First-principles data

When the pre-abstraction complex for Al(C2H5)3 + Cl → Al(CH3CH)(C2H5)2 + HCl (gas phase) (doublet) is calculated with ωB97X-D3(BJ), the ΔS with respect to the free reactants at 298 K and 1 bar is -106.9 J/(mol K), the Al–Cl bond length (additional bond between the reactants) is 2.14 Å, the Al-Cl MBO (additional reactant–reactant bond) is 1.08, the Σq_Hirshfeld (atoms of reactant 1) is 0.27 e and the α minus β electron population on the first reactant's atoms is 0.98. When As_i in cubic Zn4SeS3 in P-43m (an ordered alloy) is calculated with HSE06 (remark: a lower state may be missing; the host's gap may be too narrow; this method missed its lab check), the E(+1/0) - E_VBM is 1.42 eV, the E_CBM - E(+1/0) is 1.61 eV, the E(0/-1) - E_VBM is 2.12 eV and the E_CBM - E(0/-1) is 0.91 eV. We ran LDA on Pca2₁ Hf0.5Zr0.5O2 with Sc on 12.5% and Mo on 6.25% of the cation sites (stress-free, one quasi-random Hf13Zr13Sc4Mo2O64 cell, uniform polarization reversal with the polar and spacer layers swapping roles) (remark: not checked against measurements) and found that its ΔE between final and initial polarization states, E_final − E_initial, with dopants kept on their original sites is 0.7 meV per formula unit and its ferroelectric polarization P_s along c, half of the total reversal 2P_s is 54.3 μC/cm². We ran RPBE at r²SCAN's lattice on a nearest-neighbor P_Ge–V_Ge pair in alpha-quartz germanium dioxide in P3121 (charge -1, C1 symmetry, local vibrational mode: the 2nd highest of 6 found about its light atoms, mainly a stretch of O-P) (remark: its lab check passed, but had no case like this; further local modes may be missing; may lie within the host's longitudinal optical band) and found that its harmonic vibrational frequency is 942 cm^-1. When the gas-phase conversion of the N,N'-dimethylacetamidinate complex Ir(Me-amd)(CO)2 to IrH(Me-amd)(SiHCl2)(CO)2 by oxidative addition of SiH2Cl2 (Me-amd: N,N'-dimethylacetamidinate) is calculated with ωB97X-D3(BJ), the Hirshfeld partial charge on the Ir atom of the first reactant is 0.06 e, the second reactant's reacting Si–H bond length is 1.47 Å, the Mayer bond order of the second reactant's reacting silicon–hydrogen bond is 0.94 and the Hirshfeld partial charge on the Si atom of the second reactant is 0.35 e. We ran transition-state theory on r²SCAN+rVV10 with PBEsol's prefactor on Nb_1 on Mo(100) (remark: this method missed its lab check on barriers; the slab's magnetism may be an artefact; the prefactor is assumed, and may be tenfold off) and found that its rate constant k_ex(25 °C) per path for exchange with a surface atom is 1.5e-14 s⁻¹, its rate constant k_ex(100 °C) per path for exchange with a surface atom is 3e-09 s⁻¹, its rate constant k_ex(250 °C) per path for exchange with a surface atom is 0.0033 s⁻¹ and its rate constant k_ex(400 °C) per path for exchange with a surface atom is 7.2 s⁻¹. When Si2H6* dissociating to SiH3SiH2* + H* on Ni/Si-terminated NiSi(111) at 1.3 iPr-amd/nm² (1.54 nm² cell, iPr-amd: N,N'-diisopropylacetamidinate) is calculated with rev-vdW-DF2 (remark: this method missed its lab check on clean surfaces' barriers; an adsorbed state may be short-lived; the layer rearranges into a higher form than its reference, and a lower one may exist; the barrier may be far too high, as the top wasn't joined to the reactant; no saddle, as the path falls straight to the products), the peak energy of the proposed reaction pathway with respect to the adsorbed reactant is 0.28 eV. We ran DD-RSH-CAM on Mo_Ta in orthorhombic strontium bismuth tantalate in Cmc21 and found that its r_min(Mo–O), charge state q = +1 is 1.74 Å, its off-center displacement of Mo (charge state +1) is 0.06 Å, its r_min(Mo–O), charge state q = 0 is 1.73 Å, its off-center displacement of Mo (charge state 0) is 0.03 Å, its r_min(Mo–O), charge state q = -1 is 1.90 Å and its off-center displacement of Mo (charge state -1) is 0.02 Å. We ran LAK with a full core hole on r²SCAN geometries on an O atom (neighbours Ga at 1.94 Å (which has 5 O), Ga at 2.08 Å (6 O), In at 2.14 Å (6 O), In at 2.29 Å (6 O)) in amorphous In-Ga-Zn oxide (In:Ga:Zn = 3:2:1) (defect-free, quenched sample 5, 1 eV broadening, energy scale calibrated to ZnO's measured peak) (remark: such values missed their lab check; a learned potential made the glass) and found that its X-ray absorption onset E_onset at the O K edge (0.25 Mb criterion) is 532.61 eV, its O K-edge XAS centroid (528–548 eV) is 538.57 eV, its E_peak (O K-edge XAS, peak 1 of 3) is 534.6 eV, its absorption peak position E_peak at the O K edge (peak 2 of 3) is 537.6 eV and its position of the 3rd of 3 oxygen K-edge X-ray absorption peaks is 539.0 eV. We ran r²SCAN on r²SCAN+rVV10 geometries on a C atom (in C6H18HfN3; bonded to 3 H and N; C-N 1.45 Å) of reacted HfCp(NMe2)3 (split into C6H18HfN3 (on Si and Ti) and C5H5 (on Ti)) on clean C54-TiSi2(001) (coverage 0.64 per nm²) (remark: the thin slab distorts; the surface is metastable, as it has a lower form; other products may be lower) and found that its net Bader charge of the carbon atom in the ground state is 0.35 e. When wz-Al0.75Sc0.25N with Hf and compensating vacancies on 6.25% and 2.08% of the cation lattice sites, respectively ((0001) film at -3% biaxial strain, one quasi-random Al32Sc12Hf3N48 cell, lowest unconstrained path found for polarization reversal in 48 formula units) is calculated with LDA (remark: not checked against measurements), the polarisation switching barrier is 80.6 meV per formula unit. When the band of the symmetric Ru-C stretch of C bonded to two C and three Ru (mixed with the Ru-C stretch of CH bonded to two C and Ru; one mode per cell) at the reacting site after the step C5H5* → C5H4* + H* (earlier: Cp is adsorbed alone) on pristine Ru(0001) slab (1.0 nm² cell) is calculated with PBEsol (remark: the product may have lower forms), the average interatomic distance in the bonds that stretch is 2.230 Å.